Computed values

ordered PbZr0.75Ti0.25O3 (space group #6) was studied in r²SCAN, where its ΔEf equals -2.66 eV per atom.
Within r2SCAN+U, Mn3O12Ra2Rb2Te (space group #164) is found to have a shear modulus G of 21 GPa and an E-modulus of 56 GPa.
Hf12Mo3C14 (space group Cm) (no spin) was studied in r²SCAN, where its ΔEf equals -0.86 eV per atom.
Rb2B10O14(OH)4·H2O (space group #2) was studied in an optimally tuned hybrid (PBE-based), where its SR exact-exchange weight from optimal tuning equals 44.9 % and its quadratic spread of the Wannier function used to tune the functional equals 0.73 Å².
Within the study of adsorption in BEEF-vdW (on RPBE's structures), the (0001) surface of TiInB (space group P-6m2) is found to have a BEEF-vdW ensemble spread in ΔE_ads(CO) of 0.05 eV.
ordered Hg0.25Zn2.75Ga0.5Al0.5S4Cl (space group #81) was studied in r2SCAN+rVV10, where its magnetic moment equals 0.00 μ_B/atom.
CsK4SbTe (space group #123) was studied in HSE06+D3, where its calculated Eg (direct) equals 1.35 eV, its calculated fundamental gap including spin–orbit effects equals 1.17 eV, its calculated density equals 3.25 g/cc and its energy above the convex hull of competing phases equals 33 meV atom⁻¹.
a (010)-oriented CGaLa3 surface (space group #62) was studied in r²SCAN, where its surface energy σ equals 0.83 J/m².